At the HSE06-D3(BJ)//r2SCAN+rVV10 level, the etch step Cl(g) → Cl (on the site's own Ge), with none of the surface's bonds parted, though Ge-Ge is stretched to 3.0 Å (the first reaction of Cl• near the Ge-Si dimer bond of (*Ge)2(*SiCl)GeCl) on Si0.5Ge0.5(100)-(2×1) surface, each dimer atom capped by one Cl (site Ge initially bonded to Cl (2.16 Å), Ge (2.44 Å), Ge (2.45 Å) and Si (2.47 Å), 1.22 nm² cell) (remark: not checked against measurements; one random arrangement of the alloy; without the halogen atom's spin-orbit coupling) shows an adsorption energy before reaction (negative if bound) of -0.20 eV.